Formula  Symmetry  System  Functional  Remark  Result
Cs2IrCl4Br2  I4/mmm  (100) surface, 11.1 Å film  PBEsol  -  surface energy per unit area 0.1 J/m²
Sn4GeTe5  I4  (1 1 0) surface, 13.9-Å-thick slab  r²SCAN+SOC  -  calculated VBM–CBM gap 0.9 eV
GaZnZr4  I422  -  HSE06  -  DOS within ~0.4 eV of E_F 0.680 states/eV per atom
KBiTe2  R-3m  -  TM  -  calculated VBM–CBM gap 1.2 eV
KClF6  R-3  -  r²SCAN  doubtful  electron effective mass 3.07 m_0
CdCaCu4Si2Te8  Amm2  -  MN15  -  calculated VBM–CBM gap 2.5 eV
ZrHfGe2  Pmc21  (0 1 0) surface, 10.7-Å-thick slab  r²SCAN  -  DOS within ~0.2 eV of E_F 0.677 states/eV per atom
In2CaSr2As4  P-1  O_i[0], 36-atom supercell, referenced to the pure elements  MACE-MPA-0+D3(BJ) (machine-learned potential)  -  energy of formation -2.5 eV
Pt2CaGeSi  P4/nmm  (1 0 0) surface, 12.7-Å-thick slab  r²SCAN+SOC  -  surface energy per unit area 0.9 J/m²
TaFeRa2O6  Fm-3m  Vac_O[0], calculated in a cell of 40 atoms  PBEsol  not the ground state  net spin magnetic moment per cell 18 Bohr magnetons; largest on-site spin moment 3.803 Bohr magnetons
Ga2In2La3  C2/m  (0 1 0) surface, 10.4-Å-thick slab  r²SCAN+SOC  doubtful: it includes the strain energy of another functional's geometry  surface energy per unit area 1.0 J/m²
CrMgO3  R-3  Bi_Cr, 1 of 8 replaced  r²SCAN+rVV10  doubtful: it includes the strain energy of another functional's geometry  substitutional energy 3.3 eV
L12 trinickel aluminide  -  Li_Al, 1 of 8 replaced  optB88-vdW  doubtful: the average over energy may be far from the value at the Fermi level itself, and can even change the other way  spin polarisation in the vicinity of the Fermi level -25.61 %
KH2CoPO5  Pmn21  -  r²SCAN  -  cell length a 5.579 Å; lattice constant b 8.213 Å; unit-cell edge length c 4.778 Å
V11Fe  C2/m  neutral V vacancy (site 2 of 5), 24-atom cell  optB88-vdW  -  DOS within ~0.4 eV of E_F 1.346 states/eV per atom
TiZr4C5  I4/mmm  (1 1 0) surface, 4.6-Å-thick slab  PBEsol  -  work function φ 3.2 eV
NiMg5  P-62m  Co_Ni, 1 of 6 replaced  PBEsol+SOC  doubtful  net spin magnetic moment per cell 0.871 Bohr magnetons
Zr2Mg  -  (10-11)-oriented film, t ≈ 14 Å, outermost Mg atoms replaced with Ca  PBEsol  -  mean NN distance 3.005 Å; separation of the outermost nuclei along the surface normal 12.10 Å; separation between a replacement atom and the closest atom in the rest of the thin film 3.397 Å
Ni3Y2B6  Cmmm  (0 1 0) surface, 8.6-Å-thick slab  MS-PBEl  -  work function φ 3.1 eV
Ga3Zr7Hf3Sb3  P-62m  Zr_Hf[0], 32-atom supercell, referenced to the pure elements  r²SCAN  -  energy of formation -0.3 eV
MnSbTe  P21/c  -  r²SCAN  -  DOS within ~0.4 eV of E_F 0.594 states/eV per atom; spin polarisation in the vicinity of the Fermi level -19.88 %; largest on-site spin moment 2.456 Bohr magnetons
ScKSeTe  R3m  -  PBEsol  -  bulk modulus B 38 GPa
SnGe3  P-6m2  P substituting for Ge (site 4 of 6), 1 in 36  optB86b-vdW  doubtful: it includes the strain energy of another functional's geometry  substitutional energy 0.1 eV
InCu  P4/mmm  -  BEEF-vdW  -  volume per atom 18 Å³ per atom
Nb2CSSe  P3m1  -  r²SCAN+D3(BJ)  -  cell length a 3.293 Å; unit-cell edge length c 8.809 Å; theoretical density 6.201 g/cc; mean NN distance 2.361 Å; mean spacing of neighbouring layers 8.809 Å
SrAu2Cu  R-3m  (11-20) surface, 11.1 Å film  HISS  -  DOS within ~0.2 eV of E_F 0.243 states/eV per atom
SnIrMnTi  F-43m  -  PET-OMat-S (machine-learned potential)  -  Voigt–Reuss–Hill shear modulus 98.91 GPa; E_Hill 255.8 GPa; C11 329.9 GPa; C12 144.4 GPa; C44 103.2 GPa; Poisson's ratio ν_H in the Hill approximation 0.293
Al6NiFe5  Cmmm  -  MS-PBEl  -  magnetization M 0.2 μ_B/atom
Pd3ScMg2  P4/mmm  Pd_Mg[0], 24-atom supercell, referenced to the pure elements  r²SCAN+SOC  -  energy of formation 0.5 eV
Pd3Ta  -  (10-10)-oriented film, ~14 Å slab cut parallel to the {10-10} planes of the hexagonal parent structure  HSE06  -  work function φ 4.8 eV
InTa4  C2/m  (1 0 0) surface, 13.5-Å-thick slab  MVS  -  work function φ 4.2 eV
VHfS2Se2  -  isolated sheet  PBEsol  -  work function φ 5.5 eV